Calculated properties

Task: estimate the r2SCAN+rVV10 result for a sheet of Ge2S3Te (-1.6% biaxial strain in its plane).
Answer: work function φ 5.2 eV